Calculated properties

| crystal | space group | case | method | frequency ω at which the normalized cumulative κ_L reaches 50% [cm⁻¹] | frequency ω at which the normalized cumulative κ_L reaches 90% [cm⁻¹] |
|---|---|---|---|---|---|
| IrMnBaO6 | P312, No. 149 | temperature: 600 K | r²SCAN+U | 60 | 212 |
| ZnHgMg2Se4 | I-42m, No. 121 | temperature: 300 K | r²SCAN+rVV10 | 28 | 104 |
| ScVO4 | Cmcm | at 300 K | r2SCAN | 86 | 248 |
| Ga2SrSe2S2 | Cccm, No. 66 | temperature: 300 K | r²SCAN+rVV10 | 41 | 135 |
| AuYBa2O6 | Fm-3m, No. 225 | temperature: 300 K | r2SCAN | 85 | 236 |
| RhFeF6 | R-3, No. 148 | temperature: 300 K | r²SCAN+U | 73 | 180 |
| RbTi2P3O12 | R-3c, No. 167 | temperature: 300 K | r2SCAN | 115 | 366 |
| SnBeSb2 | I-42d, No. 122 | temperature: 600 K | r²SCAN+rVV10 | 30 | 79 |
| TiBaTeO6 | P312, No. 149 | temperature: 600 K | r2SCAN | 60 | 205 |
| CrGaS3 | C2/c, No. 15 | temperature: 300 K | r2SCAN | 48 | 98 |
| AuCs3Ge4 | Pmmn, No. 59 | temperature: 300 K | r2SCAN | 20 | 51 |
| Mn2Er2O7 pyrochlore | - | temperature: 300 K | r²SCAN+U | 64 | 251 |
| BiSbTe3 | R3m, No. 160 | temperature: 600 K | r²SCAN+rVV10 | 26 | 85 |
| Au3SnP7 | P21/m | at 300 K | r2SCAN | 32 | 186 |
| TiAlCa2Si2O9F | P1, No. 1 | temperature: 600 K | r2SCAN | 124 | 400 |
| FeCuF6 | R-3, No. 148 | temperature: 600 K | r²SCAN+U | 85 | 306 |
| orthorhombic FeHoO3 | - | temperature: 600 K | r²SCAN+U | 62 | 278 |
| BiCrSbO6 | P42nm | at 600 K | r²SCAN+U | 62 | 186 |
| GaMoO4 | I41md | at 600 K | r²SCAN+U | 84 | 258 |
| ScYS3 | Pnma, No. 62 | temperature: 300 K | r2SCAN | 58 | 229 |
| Al3AcSrO7 | Cmm2, No. 35 | temperature: 300 K | r2SCAN | 51 | 297 |
| AlBaSiH | P3m1, No. 156 | temperature: 300 K | r2SCAN | 51 | 201 |
| SrLaCoO4 | I4mm | at 300 K | r²SCAN+U | 68 | 246 |
| tetragonal scheelite VBiO4 | - | temperature: 300 K | r2SCAN | 129 | 374 |
| VCrF6 | R-3, No. 148 | temperature: 600 K | r²SCAN+U | 88 | 335 |
| ThAg2Ba2Se5 | C2/m, No. 12 | temperature: 300 K | r²SCAN+rVV10 | 26 | 75 |
| BiCa2Na3O6 | Fddd, No. 70 | temperature: 600 K | r2SCAN | 52 | 184 |
| GaCa2SbO6 | P2_1/c, No. 14 | temperature: 300 K | r2SCAN | 87 | 237 |
| UScS3 | Cmcm, No. 63 | temperature: 300 K | r2SCAN | 56 | 200 |
| Co2ZnSbO6 | P1, No. 1 | temperature: 300 K | r²SCAN+U | 65 | 156 |
| Cr2PdO6 | Pnnm, No. 58 | temperature: 300 K | r²SCAN+U | 87 | 217 |
| pseudobrookite Ti2MgO5 | - | temperature: 600 K | r2SCAN | 80 | 316 |